Calculated properties

We ran DFT-r2SCAN on a Zn atom (neighbours O at 1.88, 1.97 and 1.98 Å; H at 1.74 Å; nearest metal In at 2.99 Å; 1.74 Å from the defect) at an O vacancy holding one H (charge +1; as H on metal; the missing O was bonded to 1 In, 1 Ga and 1 Zn; nearest metals In at 2.0 Å, Zn at 2.0 Å, Ga at 3.4 Å, In at 3.6 Å and Zn at 4.1 Å) in low-density amorphous InGaZnO4 (4.75 g/cm³) (remark: not checked against measurements; a learned potential made the glass; without the cell's charged background, about 0.2 eV higher per unit of positive charge; with the core hole its sign may differ) and found that its initial-state Zn 1s binding-energy shift (relative to its element's mean in the defect-free film) is 0.59 eV and its initial-state Zn 1s binding-energy shift (relative to the same atom without the defect) is 0.76 eV.

We ran HISS on an O vacancy with added H near the interface of amorphous HfO2 on amorphous In3GaZn2O8 (2.0 Å into the amorphous HfO2 from interface 1) (remark: one site in one model; a lower structure may be missing; the passivant doesn't stay bonded at the defect; its depth differs with its charge; not checked against measurements) and found that its passivation reaction energy (negative if exothermic) exchanging atoms with H2 molecules (Fermi level at mid-gap of amorphous In3GaZn2O8) is -1.53 eV.

When Ru(PF3) on O/Ru(0001) at an O precoverage of 9.8 atoms/nm² (surface cell area 1.02 nm²) is calculated with rev-vdW-DF2, the shortest bond from adsorbate Ru to surface Ru is 2.40 Å, the Ru-P bond length within the adsorbate is 2.21 Å and the F-P bond length within the adsorbate is 1.57 Å.

When Hf0.5Zr0.5O2 in the monoclinic P21/c phase (Hf16Zr16O64 SQS supercell, one configuration, matched to the polar phase's (011) plane at -2% biaxial strain, own lowest-energy orientation) is calculated with r2SCAN+rVV10, the mean Bader charge of Hf is 2.73 e, the mean Bader charge of Zr is 2.69 e and the mean Bader charge of O is -1.35 e.

When w-Al0.67Sc0.33N:Y with Y at 8.33% of cation sites ((0001) film, in-plane biaxial strain +2%, a single quasi-random Al28Sc16Y4N48 configuration) is calculated with DFT-r2SCAN (remark: not checked against measurements), the longitudinal sound speed along c at open circuit is 8.07 km/s.

We ran rev-vdW-DF2 on the reaction Ir(EtCp)(cod)* → Ir(cod)* + (EtCp)* on Ir(111) precovered with 0.6 (EtCp) per nm² (1.61 nm² cell, cod: 1,5-cyclooctadiene) (remark: a lower path, on which other bonds change too, may exist; the saddle is mainly another motion than the bond's breaking) and found that its Ir-C distance in the transition state (breaking bond) is 2.18 Å, its magnitude of the transition state's imaginary frequency (rigid slab) is 54 cm-1, its net Bader charge on the adsorbate in the transition state is 0.28 e and its zero-point correction to the forward barrier is -0.06 eV.

We ran HSE06 ΔSCF on r2SCAN+rVV10 geometries on a C atom (bonded to H and 2 C; one of 5 alike) of intact adsorbed aniline on bare monoclinic HfO2(-111) (coverage 0.76 per nm²) (remark: its lab check passed, but had no case like this) and found that its core-level C 1s binding energy (from the vacuum level of the adsorbate-free surface, calibrated to one measured line) is 290.06 eV.

We ran ωB97M-V without VV10//ωB97X-D3(BJ) on gaseous MoCp(NH2) (name: amido(cyclopentadienyl)molybdenum) (remark: not checked against measurements) and found that its mean static electronic polarizability is 15.4 Å³.

When the gas-phase dissociative electron attachment e⁻ + ReOF → ReF⁻ + O is calculated with CCSD(T)//ωB97X-D3(BJ) (remark: not checked against measurements; some of this molecule's thresholds have a large triples correction), the thermochemical threshold energy at 0 K is 5.31 eV.

We ran transition-state theory on HSE06-D3(BJ)//r2SCAN+rVV10 on the reaction SiHCl(g) + H* → SiH2Cl* (insertion in a surface bond) at a surface Si atom on Si(001)-(2×1)-H surface (2.36 nm² surface cell) (remark: not checked against measurements) and found that its log10 of the rate constant of crossing the barrier in s⁻¹ (from the adsorbed state, 400 °C) is 10.6, its log10 of the rate constant of crossing the barrier in s⁻¹ (from the adsorbed state, 600 °C) is 11.1, its log10 of the rate constant of crossing the barrier in s⁻¹ (from the adsorbed state, 800 °C) is 11.4 and its log10 of the rate constant of crossing the barrier in s⁻¹ (from the adsorbed state, 1000 °C) is 11.6.

We ran DFT-r2SCAN on w-Al0.67Sc0.33N:La with La at 16.7% of cation sites ((0001) layer under equibiaxial strain of -3%, one Al24Sc16La8N48 special quasi-random cell, domain-wall-free polarity inversion through the h-BN-like layered structure) (remark: not checked against measurements) and found that its switching barrier is 375.3 meV per formula unit, its energy of the reversed state relative to the start, with the dopants left in place is 0.6 meV per formula unit and its spontaneous polarization (half the charge switched along c) is 112.5 μC/cm².

When the 90° Shockley partial dislocation in cubic indium(III) phosphide (F-43m, No. 216) (Burgers vector 1/6⟨112⟩, line along ⟨110⟩, glide plane (111), core structure: glide set, with the single-period reconstruction, dipole array with cores 20 Å apart) is calculated with dielectric-dependent r2SCAN hybrid on r2SCAN geometries (remark: not checked against measurements), the line energy (core, elastic and stacking fault parts, mean of the In and P cores) is 0.532 eV/Å.

When scission of SiCl2* into SiCl* and Cl* on the (011) face of PtSi terminated by Si (axes b < a < c) is calculated with harmonic transition-state theory on optB88-vdW//rev-vdW-DF2 (remark: the same calculation in rev-vdW-DF2 missed its lab check on barriers), the log10 of the forward rate constant in s⁻¹ (200 °C) is 8.5, the log10 of the forward rate constant in s⁻¹ (300 °C) is 9.2, the log10 of the forward rate constant in s⁻¹ (400 °C) is 9.8, the log10 of the backward rate constant in s⁻¹ (300 °C, per site at unit coverages) is 5.3 and the log10 of the reaction probability per collision from the gas (300 °C) is 0.0.

We ran DFT-PBEsol on polar o-ZrO2 with 6.25% of the cations replaced by Yb and 1.56% of the O sites left vacant as compensation (zero external stress, single Zr30Yb2O63 SQS cell, concerted ferroelectric switching via tetragonal geometry) (remark: not checked against measurements) and found that its switching barrier is 29.6 meV per formula unit, its energy of the reversed state relative to the start, with the dopants left in place is 9.4 meV per formula unit and its spontaneous polarization (half the charge switched along c) is 49.4 μC/cm².

We ran r2SCAN+rVV10 on one H2 molecule in amorphous TiSi2O6 (at one cell's lowest site, centred 2.41 Å from the nearest atom of the undisturbed glass, closest contact H to O 2.29 Å) (remark: not checked against measurements; a learned potential made the glass) and found that its solution energy (from the free gas, negative if bound) is -0.19 eV and its zero-point correction to the solution energy is 0.12 eV.

When one NH3 molecule in B/P co-doped amorphous silica (3 B and 2 P per 14 Si, Si28B6P4O75 supercell) (most stable site in a single supercell, center 2.04 Å from the nearest unperturbed host atom, shortest guest–host distance d(N–B) = 1.61 Å) is calculated with rev-vdW-DF2 on r2SCAN+rVV10 geometries (remark: not checked against measurements; the glass is a bond-switching model), the solution energy (from the free gas, negative if bound) is -1.36 eV.